{"formula": "(001) Cu₈Sn surface", "sg": "I4/mmm", "case": "film thickness 3.7 Å", "xc": "DFT (r2SCAN)", "surface energy [J/m2]": 1.43}
{"formula": "CaCu4Zn2", "sg": "I4/mmm", "case": "(101) surface, 3.9 Å film", "xc": "HSE12s", "theoretical band gap [eV]": 0.00}
{"formula": "O₅SSn", "sg": "C2/c", "xc": "DFT (PBEsol)", "remark": "doubtful", "hole mass (harmonic mean over directions) [m_e]": 3.843}
{"formula": "(110) CaY₈ surface", "sg": "I4/mmm", "case": "film thickness 15.0 Å", "xc": "DFT (PBEsol)", "theoretical band gap [eV]": 0.00}
{"formula": "(100) O₂SrZn surface", "sg": "Pnma", "case": "film thickness 11.6 Å", "xc": "BEEF-vdW", "remark": "doubtful: it includes the strain energy of another functional's geometry", "surface energy [J/m2]": 1.12}
{"formula": "As₄La₃U", "sg": "Pm3̄m", "xc": "DFT (r2SCAN)", "bulk modulus [GPa]": 69}
{"formula": "CsCu₂Se₆Ti₂Tl", "sg": "Pm", "xc": "DFT (r2SCAN)", "mean distance from Tl to its 6 nearest neighbours [Å]": 3.425, "mean distance from Cs to its 6 nearest neighbours [Å]": 3.507}
{"formula": "CuGaZr", "sg": "P6̄m2", "xc": "r2SCAN+D3(BJ)-ATM", "density of states within about 0.4 eV of the Fermi level [states/eV per atom]": 0.398}
{"formula": "Ag₄Se₅Sn", "sg": "I4/m", "case": "neutral v_Ag, 40-site supercell, all Δμ = 0 relative to the elemental phases", "xc": "DFT-LDA", "remark": "doubtful: it includes the strain energy of another functional's geometry", "formation energy [eV]": 0.48}
{"formula": "(110) BeGeSb₂ surface", "sg": "I4̄2d", "case": "film thickness 10.3 Å", "xc": "HISS", "remark": "doubtful: it includes the strain energy of another functional's geometry", "surface energy [J/m2]": 0.83}
{"formula": "Sr₅Tl₃", "sg": "Fmmm", "case": "neutral Hᵢ, simulation box of 32 atoms", "xc": "HSEsol", "density of states within about 0.4 eV of the Fermi level [states/eV per atom]": 0.832}
{"formula": "double perovskite AlNbO₆Sr₂", "case": "Zr_Nb, 1 in every 4 substituted", "xc": "DFT (PBEsol)", "remark": "doubtful", "net spin moment of the cell [μB]": 0.299, "largest spin moment on one atom [μB]": 0.026}
{"formula": "Al₃CuTi₂", "sg": "R3̄m", "case": "neutral v_Cu, 48-site supercell, all Δμ = 0 relative to the elemental phases", "xc": "hybrid DFT (HSE06)", "remark": "doubtful: it includes the strain energy of another functional's geometry", "formation energy [eV]": 1.84}
{"formula": "(010) Al₂GaInN₄ surface", "sg": "C2/m", "case": "film thickness 7.5 Å", "xc": "hybrid DFT (HSE06)", "theoretical band gap [eV]": 0.57}
{"formula": "AsLaPdRhSb", "sg": "P4/nmm", "case": "neutral Cᵢ, simulation box of 30 atoms", "xc": "DFT (PBEsol)", "density of states within about 0.4 eV of the Fermi level [states/eV per atom]": 0.446}
{"formula": "S₅TeZn₆", "sg": "C2", "xc": "DFT-LDA", "remark": "doubtful: it includes the strain energy of another functional's geometry", "formation energy [eV/atom]": -0.81}
{"formula": "(100) Cu₂O surface", "sg": "Cmcm", "case": "film thickness 5.5 Å", "xc": "r2SCAN+D4", "electron affinity [eV]": 4.30, "lab value": "Cu2O (cuprite, Pn-3m): electron affinity 3.1 eV (300 K, approximate value)"}
{"formula": "Hf5MnSb2", "sg": "I4/mcm", "case": "(101) surface, 12.2 Å film", "xc": "DFT (r2SCAN)", "remark": "doubtful: it includes the strain energy of another functional's geometry", "surface energy [J/m2]": 1.70}
{"formula": "NaNdSe2", "sg": "R-3m", "case": "(11-20) surface, 8.4 Å film", "xc": "DFT (PBEsol)", "mean distance to the nearest neighbour [Å]": 2.830, "distance between the film's outermost nuclei [Å]": 6.383, "shortest distance between two atoms [Å]": 2.787}
{"formula": "Y2CI2", "case": "Hf substituting for Y in a sheet, 1 in 14", "xc": "DFT (r2SCAN)", "remark": "doubtful", "work function [eV]": 4.30}
{"formula": "Ca₂ClN", "sg": "P6₃/mmc", "case": "neutral Cl_N, simulation box of 32 atoms", "xc": "hybrid DFT (HSE06)", "theoretical widest gap near the Fermi level [eV]": 2.993, "theoretical gap between filled and empty levels [eV]": 0.000}
{"formula": "Al₃MoTi₄", "sg": "Cm", "case": "neutral Mo_Al (next to 4 Al, 2 Mo and 6 Ti), 32-site supercell, all Δμ = 0 relative to the elemental phases", "xc": "vdW-DF2", "remark": "doubtful: it includes the strain energy of another functional's geometry", "formation energy [eV]": 0.91}
{"formula": "As₂Ga₃InN₂", "sg": "Cm", "xc": "DFT (PBEsol)", "formation energy [eV/atom]": 0.06}
{"formula": "(010) O₄TaTi surface", "sg": "P2₁/c", "case": "film thickness 9.4 Å", "xc": "DFT (PBEsol)", "remark": "doubtful", "electron affinity [eV]": 4.42}
{"formula": "(100) SeSnTe surface", "sg": "C2/m", "case": "film thickness 11.6 Å", "xc": "optB86b-vdW", "remark": "doubtful: the cell's symmetry or starting geometry may have kept it from a lower structure", "density of states within about 0.2 eV of the Fermi level [states/eV per atom]": 0.445}
{"formula": "I₂Se₂Zr", "case": "freestanding sheet", "xc": "DFT (r2SCAN)", "electron affinity [eV]": 4.44}
{"formula": "(010) Sc₂Se₃ surface", "sg": "P2₁/m", "case": "film thickness 13.3 Å", "xc": "DFT (PBEsol)", "electron affinity [eV]": 4.58}
{"formula": "AgSi₂SrZn", "sg": "I4̄m2", "xc": "HSE03", "theoretical band gap [eV]": 0.00}
{"formula": "ZrSnPtS6", "sg": "Cm", "case": "sheet, 2 layers", "xc": "HSE03", "theoretical smallest direct gap [eV]": 2.132, "hole mass (harmonic mean over directions) [m_e]": 0.476}
{"formula": "CSi₂Sn", "sg": "Ama2", "xc": "PET-OMAD-S (machine-learned potential)", "shear modulus (Hill average) [GPa]": 29.82, "Young's modulus (Hill average) [GPa]": 81.04, "highest zone-centre vibration of the computed cell [cm⁻¹]": 679.3, "Poisson's ratio (Hill average)": 0.359, "longitudinal speed of sound in a polycrystal [km/s]": 5.490, "transverse speed of sound in a polycrystal [km/s]": 2.575}
{"formula": "(112̄0) NiS₆Ti₃ surface", "sg": "R3̄", "case": "film thickness 5.8 Å", "xc": "DFT (r2SCAN)", "mean distance to the nearest neighbour [Å]": 2.303, "distance between the film's outermost nuclei [Å]": 5.391, "shortest distance between two atoms [Å]": 2.265}
{"formula": "(110) NbNi surface", "sg": "P4/mmm", "case": "film thickness 5.7 Å", "xc": "DFT (r2SCAN)", "density of states within about 0.2 eV of the Fermi level [states/eV per atom]": 0.961}